Calculated properties

Compound & Symmetry & Method & Result \\
\hline
LaPdCuAl$_2$ & P4/nmm, #129 & r2SCAN & principal EFG component V$_{zz}$ at the La site 3.42 ×10²¹ V/m²; EFG asymmetry parameter η at the La site 0.00; absolute value of the nuclear quadrupole coupling constant of lanthanum 17.0 MHz; highest NQR transition frequency for La 3.65 MHz; principal EFG component V$_{zz}$ at the Pd site 0.88 ×10²¹ V/m²; EFG asymmetry parameter η at the Pd site 0.00 \\
PdF$_5$ & C2/c, #15 & r2SCAN+rVV10 & μ$_{0M}$ 0.16 T \\
Rh$_7$Ga$_3$ & C2/m, #12 & r2SCAN & color coordinate L* 84; CIE a* -1; CIE b* 1; C* value in CIELAB color space 1 \\
HfNiAu & Cmcm, #63 & r2SCAN & formation energy from the elements -0.50 eV per atom \\
TiSnSe$_2$ & P6$_3$/mmc, #194 & r2SCAN & absorptive part ε$_2$ of the interband dielectric function averaged from 800 to 2500 nm 14 \\
BaFe2OS2 & Pmmn & r2SCAN & conduction-band effective mass 6.20 m_e \\
Sr$_4$PdO$_6$ & R$\bar{3}$c, #167 & r2SCAN & principal EFG component V$_{zz}$ at the O site 12.9 ×10²¹ V/m²; EFG asymmetry parameter η at the O site 0.15; absolute value of the nuclear quadrupole coupling constant of oxygen 7.96 MHz; highest NQR transition frequency for O 2.38 MHz \\
Y4Cu3In & Pmm2 & r2SCAN & G 19.3 GPa; Young's modulus (Y) 52.9 GPa; Poisson's ratio σ 0.37; mass density 5.92 g cm⁻³; bulk modulus (K) 67.4 GPa; universal anisotropy index A^U 3.6 \\
Sr10Pd & C2/m & r2SCAN & partial DOS of Sr 4d states at E$_F$ per eV and Sr atom 0.47; partial DOS of Pd 4d states at E$_F$ per eV and Pd atom 0.021 \\
Cs$_3$Sb$_2$Br$_3$Cl$_6$ & P$\bar{3}$m1, #164 & r2SCAN+rVV10 & electron DOS mass m$_{de}$ 2.6 m_e; 300 K effective density of conduction-band states N$_C$ 1e+20 cm^-3; energy offset of the second conduction band from the first 0.00 eV; hole effective mass 0.85 m_e; hole DOS mass m$_{dh}$ 0.94 m_e; N$_v$ at room temperature 2.3e+19 cm^-3 \\
RbPuO$_3$ & Pm$\bar{3}$m, #221 & r2SCAN & nearest-neighbour Pu–O distance 2.14 Å; nearest-neighbour Rb–O distance 3.03 Å \\
LaY2Ga & P4/mmm & r2SCAN & Drude plasma frequency 3.40 eV; Fermi velocity v$_F$ (rms) 4.88 ×10⁵ m/s; resistivity–mean free path product (ρλ) 22.8 ×10⁻¹⁶ Ω m²; minimum plasma frequency 1.28 eV; largest principal value of ω$_p$ 4.07 eV; best-axis ρλ 16.2 ×10⁻¹⁶ Ω m² \\
Ba3CaO4 & Amm2 & HSE06 & calculated minimum direct band gap 3.75 eV; calculated SOC-corrected band gap 3.72 eV \\
Mo12Ga2AlSi & Pmmm & r2SCAN & molybdenum 4d occupation number per atom 5.3; Mo 4d-band center vs. E$_F$ (occupied states) -2.82 eV; gallium 4s occupation number per atom 1.0; Ga 4s-band center vs. E$_F$ (occupied states) -7.84 eV; gallium 4p occupation number per atom 2.3; Ga 4p-band center vs. E$_F$ (occupied states) -3.50 eV \\
Ca$_2$PO$_3$N & Pnma, #62 & r2SCAN & r²SCAN energy gap without spin-orbit interaction 4.62 eV \\
Hf2IrAl3 & P63/mmc & r2SCAN & ρλ along the worst axis 36.5 ×10⁻¹⁶ Ω m²; degree of spin polarization of the current 3 % \\